Calculated properties

r²SCAN gives the (010) surface of ScTa2C3 [Immm, No. 71] (slab: large) an adsorption energy of H by r2SCAN of -0.27 eV. RPBE predicts that the (100) surface of arsenopyrite-type RuSbTe [P21/c] has an adsorption energy of H by RPBE of 0.15 eV. r2SCAN+rVV10 predicts that the (111) surface of K2PbSnIBrCl4 [P-1] has a surface energy of 0.23 J/m2. r²SCAN predicts that Na3Sc7Zr3S15 [Cm, No. 8] has a shear modulus of 33 GPa and a Young's modulus of 81 GPa. r2SCAN+rVV10 gives SnClF2 [Cm, No. 8] a volume of 18.8 Å³/atom. r²SCAN gives Na2MgRuH6 [Fm-3m, No. 225] a shear modulus of 48 GPa and a Young's modulus of 115 GPa. r²SCAN gives the (0001) surface of Pb2TeO6 [P312] an ionization energy of 5.99 eV. r²SCAN gives UHf3C4 [Pm-3m] a bulk modulus of 224 GPa.